compound  space group  system  theory  remark  result
Zr<sub>2</sub>W<sub>2</sub>Se<sub>7</sub>Te  #156  -  r²SCAN+rVV10  -  density of states within about 0.4 eV of the Fermi level 0.264 states/eV per atom
Hf4Zr4C3N5  Cm  +5.4% shear strain between [100] and [010]  vdW-DF-C09  -  density of states within about 0.4 eV of the Fermi level 0.259 states/eV per atom; energy relative to the unstrained cell 23.55 meV/atom; shear stress 11.62 GPa
Pt₄SSeTe₆  #156  -  DFT-LDA  doubtful  density of states within about 0.4 eV of the Fermi level 0.500 states/eV per atom
Nb<sub>5</sub>HfN<sub>6</sub>  #187  +1.2% uniaxial strain parallel to [11-20]  GGA-PBEsol  -  density of states within about 0.4 eV of the Fermi level 0.248 states/eV per atom; energy relative to the unstrained cell 2.218 meV/atom; uniaxial stress, positive in tension 6.031 GPa
Ni<sub>2</sub>CoPtSi<sub>8</sub>  #160  under 6 GPa  GGA-PBEsol  -  density of states within about 0.4 eV of the Fermi level 0.210 states/eV per atom
ordered TaS<sub>0.5</sub>Se<sub>1.5</sub>  #160  +3% (0001) biaxial strain, out-of-plane dimension fixed  PBE+D3(BJ)  doubtful  density of states within about 0.4 eV of the Fermi level 0.609 states/eV per atom
Ti<sub>5</sub>HfC<sub>3</sub>N<sub>3</sub>  #8  +3.6% (100) biaxial strain, out-of-plane dimension fixed  r²SCAN  -  density of states within about 0.4 eV of the Fermi level 0.325 states/eV per atom; energy relative to the unstrained cell 49.87 meV/atom; mean in-plane stress, positive in tension 19.81 GPa
Sn<sub>3</sub>As<sub>4</sub>  #176  -  DFT-LDA  -  density of states within about 0.4 eV of the Fermi level 0.306 states/eV per atom; elastic constant C11 43.10 GPa; elastic constant C12 26.48 GPa; elastic constant C13 23.02 GPa; elastic constant C33 57.09 GPa; elastic constant C44 -0.11 GPa